DFT results

Q: What does HLE17 give for Mg2NiAg intermetallic (Fm-3m, No. 225)?
A: The DOS within ~0.2 eV of E_F is 0.389 states/eV per atom and the mean Fermi velocity ⟨v_F⟩ is 9.173 10⁵ m/s.

Q: What does HSE06 give for a neutral Cd-site vacancy (VCd) (site 4 of 4) in Cd4Hg3Se2Te5 (P1, No. 1) (28-atom cell, chemical potentials of the pure elements) (remark: doubtful: it includes the strain energy of another functional's geometry)?
A: The E_f is 3.22 eV.